Compound & System & Theory & Remark & Result \\
\hline
bare Si(100), with buckled dimers (p(2×2)) & surface Si atom (bonded to 3 Si, and to N of the adsorbate; 0.4 Å below the adsorbate-free surface's top heavy atom) beside intact adsorbed HNMe2, coverage 0.85 per nm² & r2SCAN ΔSCF on r2SCAN+rVV10 geometries & - & core-level Si 2p3/2 binding energy (from the vacuum level of the adsorbate-free surface, calibrated to one measured line) 104.97 eV; core-level Si 2p3/2 binding-energy shift (relative to the substrate's own line) 0.72 eV; initial-state part of the Si 2p3/2 shift (relative to the substrate's own line) 0.58 eV; final-state (screening) part of the Si 2p3/2 shift (relative to the substrate's own line) 0.14 eV \\
dried amorphous SiO₂ surface with strained, exposed Si and a free OH density of 1.4 nm⁻² & Si atom (in H5Si2; bonded to 3 H and Si) of reacted Si2H6 (split into H5Si2 (on O) and H (on Si)), adsorption density 0.69 nm⁻² & r2SCAN ΔSCF on r2SCAN+rVV10 geometries & its lab check passed, but had no case like this; one small patch, and a learned potential made the glass; the surface is metastable, as it has a lower form; other products may be lower & core-level Si 2p3/2 binding energy (from the vacuum level of the adsorbate-free surface, calibrated to one measured line) 105.81 eV; core-level Si 2p3/2 binding-energy shift (relative to the substrate's own line) -3.00 eV; initial-state part of the Si 2p3/2 shift (relative to the substrate's own line) -2.51 eV; final-state (screening) part of the Si 2p3/2 shift (relative to the substrate's own line) -0.49 eV \\
clean C54-TiSi₂(001) slab & surface Si atom (bonded to 2 Si and 3 Ti, and to O of the adsorbate; 0.1 Å above the adsorbate-free surface's top heavy atom) beside reacted N2O (split into N2 (on Ti) and O (on Si and Ti)), adsorption density 0.64 nm⁻² & RPBE ΔSCF on r2SCAN+rVV10 geometries & its lab check passed, but had no case like this; the thin slab distorts; the surface is metastable, as it has a lower form; other products may be lower & core-level Si 2p3/2 binding energy (from the Fermi level, calibrated to one measured line) 99.82 eV; core-level Si 2p3/2 binding-energy shift (relative to the substrate's own line) 0.74 eV \\
bare, unpassivated NiSi(010) (space group No. 62, Pnma setting, b shortest) & surface Si atom (bonded to 4 Ni and Si, and to Si of the adsorbate; 0.1 Å above the adsorbate-free surface's top heavy atom) beside reacted Si2Cl6 (split into Cl4Si2 (on Ni and Si) and 2 × Cl (on Si)), adsorption density 0.89 nm⁻² & RPBE ΔSCF on r2SCAN+rVV10 geometries & its lab check passed, but had no case like this; the thin slab distorts; the surface is metastable, as it has a lower form; other products may be lower & core-level Si 2p3/2 binding energy (from the Fermi level, calibrated to one measured line) 99.10 eV; core-level Si 2p3/2 binding-energy shift (relative to the substrate's own line) -0.58 eV \\
bare CoSi2(111), ending in a Si-Co-Si trilayer & surface Si atom (bonded to 3 Co and 3 Si, and to C of the adsorbate; level with the adsorbate-free surface's top heavy atom) beside reacted CF3 (split into CF2 (on Co and Si) and F (on Si)), coverage 0.91 per nm² & RPBE ΔSCF on r2SCAN+rVV10 geometries & its lab check passed, but had no case like this; other products may be lower & core-level Si 2p3/2 binding energy (from the Fermi level, calibrated to one measured line) 99.05 eV; core-level Si 2p3/2 binding-energy shift (relative to the substrate's own line) -0.44 eV \\
β-Si₃N₄ (0001) facet functionalized with NH₂ at 6.0/nm² and NH at 6.0/nm² & surface Si atom (bonded to 3 N, and to F of the adsorbate; 1.5 Å below the adsorbate-free surface's top heavy atom) beside reacted F2 (split into FH2N (with NH2 from the slab, with no bond to the surface) and F (on Si)), adsorption density 0.67 nm⁻² & PBEsol ΔSCF on r2SCAN+rVV10 geometries & its lab check passed, but had no case like this; other products may be lower & core-level Si 2p3/2 binding energy (from the vacuum level of the adsorbate-free surface, calibrated to one measured line) 105.25 eV; core-level Si 2p3/2 binding-energy shift (relative to the substrate's own line) 0.70 eV \\